Formula	Space group	Case	Method	Ionization potential [eV]
BeAs2	P21/c	(001) surface, 11.0 Å film	mTASK	5.18
CsBr$_2$ (110)	I4/mmm	3.4 Å thick film	HSE06	6.18
SrTa$_2$O$_6$ (11$\bar{2}$0)	P$\bar{3}$1m	10.6 Å thick film	HISS	9.39
LiCrSe2	P-3m1	(11-20) surface, 10.9 Å film	MS0	5.41